First-principles data

optB88-vdW//rev-vdW-DF2 predicts that the bond-breaking step RuO4* → RuO3* + O* on silicon-precovered ruthenium (0001), 11.8 Si nm⁻² (1.02 nm² cell) (remark: the same calculation in rev-vdW-DF2 missed its lab check on clean surfaces' barriers; it may split as it lands; the layer has a lower arrangement that the search missed; the barrier may be too high, as the path starts above the reactants' lowest state; the saddle has no imaginary mode on a rigid slab; the surface itself rearranges; the layer rearranges into a lower form than its reference) has a forward activation barrier from the adsorbed reactant of 0.35 eV.